Computed values

Q: What does DFT (r2SCAN) give for MgAu2ZnAl (P3m1)?
A: The calculated band gap is 0.00 eV.

Task: estimate the GFN1-xTB (tight binding) result for ZrW2S5Se (Cm) (at 6 GPa).
Answer: calculated band gap 0.00 eV